With HSE06, we obtain for an atomically thin sheet of HfZrPtSe6 [Cm, No. 8] (1 layer) a valence band maximum below the vacuum level of 5.8 eV.
With r2SCAN, we obtain for a (010)-oriented surface of NdO2 [C2/m, No. 12] (8.0 Å film) a valence band maximum below the vacuum level of 3.7 eV.
With r2SCAN, we obtain for the (11-20) surface of CsIF6 [R-3] (16.2 Å film) a valence band maximum below the vacuum level of 7.7 eV.
With r2SCAN, we obtain for a (100)-oriented surface of ScAlN2 [P4/nmm, No. 129] (12.3 Å film) a valence band maximum below the vacuum level of 4.0 eV.
Calculations on a sheet of PbSnSe2 with LDA (remark: doubtful) yield a valence band maximum below the vacuum level of 5.9 eV.
Calculations on a (010)-oriented surface of FrCuAs [C2/m, No. 12] (4.1 Å film) with HSE06 yield a valence band maximum below the vacuum level of 3.1 eV.
With r2SCAN+rVV10, we obtain for an atomically thin sheet of SnInS2Br [P21/m, No. 11] (2 layers) a valence band maximum below the vacuum level of 6.4 eV.
Calculations on a (110) film of ZrO2 (about 7 Å thick) with r2SCAN yield a valence band maximum below the vacuum level of 6.0 eV.
Calculations on a (001)-oriented surface of Ca2MgO3 [Immm, No. 71] (19.5 Å film) with r2SCAN yield a valence band maximum below the vacuum level of 3.5 eV.
With r2SCAN+rVV10, we obtain for a (11-20)-oriented surface of RbCdIrCl6 [P312, No. 149] (6.5 Å film) a valence band maximum below the vacuum level of 6.5 eV.
Calculations on the (10-10) surface of FrRb2Br3 [P-3m1] (17.1 Å film) with HSE06 yield a valence band maximum below the vacuum level of 5.6 eV.
Calculations on an atomically thin sheet of VPO5 [P4/nmm, No. 129] (2 layers) with LDA yield a valence band maximum below the vacuum level of 7.8 eV.
With HSE12s, we obtain for a (11-20)-oriented surface of LaSF [P-6m2, No. 187] (4.1 Å film) a valence band maximum below the vacuum level of 7.5 eV.
Calculations on a (100)-oriented surface of HgP2 [Pna21, No. 33] (14.7 Å film) with r2SCAN yield a valence band maximum below the vacuum level of 4.9 eV.
With PBEsol, we obtain for a (100)-oriented surface of Pb4AsI5 [C2/m, No. 12] (9.6 Å film) a valence band maximum below the vacuum level of 4.8 eV.
Calculations on a (010)-oriented surface of CsK2Br3 [Immm, No. 71] (10.3 Å film) with r2SCAN yield a valence band maximum below the vacuum level of 6.1 eV.
Calculations on the (11-20) surface of LaPtBi [P63mc] (9.4 Å film) with PBEsol yield a valence band maximum below the vacuum level of 3.9 eV.
Calculations on a (100) slab of PtSnSe (about 9 Å thick, with Si for the outermost Sn) with PBEsol yield a valence band maximum below the vacuum level of 4.9 eV.
Calculations on a (11-20)-oriented surface of CsCaInBr6 [P312, No. 149] (14.4 Å film) with HSE06 yield a valence band maximum below the vacuum level of 7.4 eV.
Calculations on the (001) surface of Sr2SiF8 [C2/m] (8.7 Å film) with HSE06 yield a valence band maximum below the vacuum level of 7.8 eV.
With PBEsol, we obtain for the point defect Si_C in a sheet of LiCN4H2O (1 in 4) (remark: doubtful: the cell isn't fully relaxed) a valence band maximum below the vacuum level of 5.3 eV.
With HSE06, we obtain for the point defect S_Se (6-fold site) in a sheet of Bi2Se2Te (1 in 14) (remark: doubtful) a valence band maximum below the vacuum level of 5.9 eV.
Calculations on a (100)-oriented surface of LiBaGaP2 [C2/m, No. 12] (21.6 Å film) with MS1 yield a valence band maximum below the vacuum level of 3.3 eV.
With r2SCAN, we obtain for a (100)-oriented surface of BeCN2 [I-4m2, No. 119] (8.9 Å film) a valence band maximum below the vacuum level of 6.3 eV.